DFT results

* HgMn4PaS8 (space group R3m): r2SCAN Mn–S nearest-neighbor distance 2.42 Å, Hg–S nearest-neighbor distance 2.44 Å, Pa–S nearest-neighbor distance 2.65 Å
* InTiTaO6 (space group P-31c): r2SCAN energy spacing of the two uppermost valence bands 0.00 eV
* Sr2Pd2Zn3 (space group C2/m): r2SCAN Pd–Zn nearest-neighbor distance 2.58 Å, Sr–Pd nearest-neighbor distance 3.04 Å
* Sc2H2BrCl3 (space group P3m1): HSE06 computed Eg^dir 3.93 eV, computed energy gap including spin-orbit interaction 3.88 eV
* BaRuInP (space group P4/nmm): r2SCAN+rVV10 ħω_p 4.70 eV, root-mean-square Fermi velocity 8.98 ×10⁵ m/s, resistivity–mean free path product (ρλ) 22.0 ×10⁻¹⁶ Ω m², minimum plasma frequency 1.24 eV, largest principal value of ωp 5.69 eV, best-axis ρλ 15.3 ×10⁻¹⁶ Ω m²
* V6GeAs (space group Pm-3): r2SCAN ħω_p 3.18 eV, root-mean-square Fermi velocity 2.29 ×10⁵ m/s, resistivity–mean free path product (ρλ) 12.4 ×10⁻¹⁶ Ω m²
* FeCo15Ni4 (space group P4/mmm): r2SCAN magnetisation μ0M 1.80 T, electron spin polarisation at εF -70 %
* Zn3In4 (space group P6/mmm): r2SCAN n(Zn 3d) per atom summed over filled states 10, DOS-weighted average of E − EF over occupied Zn 3d states -7.80 eV, n(In 5s) per atom summed over filled states 1.4, DOS-weighted average of E − EF over occupied In 5s states -4.79 eV, n(In 5p) per atom summed over filled states 2.1, DOS-weighted average of E − EF over occupied In 5p states -3.77 eV
* Y2AgIn8 (space group P4/mmm): r2SCAN cell volume per atom 24.6 Å³ per atom
* PtSn4 (space group P4/nbm): r2SCAN reflectivity (450 nm) 67 %, reflectivity (550 nm) 70 %, reflectivity (633 nm) 70 %, reflectivity (650 nm) 70 %
* TiPd4Pt (space group Cmmm): r2SCAN Ti–Pd nearest-neighbor distance 2.70 Å, Pd–Pt nearest-neighbor distance 2.72 Å
* YSc4Al2 (space group R-3m): r2SCAN modulus of rigidity 40.1 GPa, elastic modulus 99.9 GPa, Poisson's ratio 0.25, density ρ 3.36 g/cm³, hydrostatic bulk modulus 65.5 GPa, universal anisotropy index (5G_V/GR + KV/KR − 6) 1.7